Computed values

| Crystal | Space group | Case | Theory | Mean distance to the nearest neighbour [Å] | Distance between the film's outermost nuclei [Å] | Shortest distance between two atoms [Å] |
|---|---|---|---|---|---|---|
| full-Heusler YPd₂Sn(110) surface | - | 9.5 Å film | r2SCAN meta-GGA | 2.804 | 7.676 | 2.798 |
| NbIrIn(10-10) surface | P-62m, hexagonal | 6.7 Å film | r2SCAN meta-GGA | 2.705 | 4.747 | 2.612 |